{"formula": "underdense amorphous InGaZnO4 of density 4.75 g/cm³", "case": "In atom (bonded to 4 O; 3.58 Å from the defect) at interstitial H (charge -1; as H on metal; nearest metals Zn at 1.7 Å, In at 1.9 Å, In at 3.4 Å, Zn at 3.5 Å and Ga at 3.5 Å)", "xc": "DFT-r2SCAN", "remark": "such values missed their lab check, which had only other elements; a learned potential made the glass; usually not the lowest form at this charge; includes a lasting rearrangement of the glass", "¹¹⁵In NQCC (C_Q) [MHz]": -300, "ηQ": 0.83}
{"formula": "amorphous In2O3", "case": "In atom (bonded to 5 O; 3.06 Å from the defect) at interstitial H (charge +1; as a hydroxyl; nearest metals In at 2.9 Å, In at 2.9 Å, In at 2.9 Å, In at 3.1 Å and In at 3.1 Å)", "xc": "HSE06 on r2SCAN geometries", "remark": "such values missed their lab check, which had only other elements; a learned potential made the glass", "¹¹⁵In NQCC (C_Q) [MHz]": -183}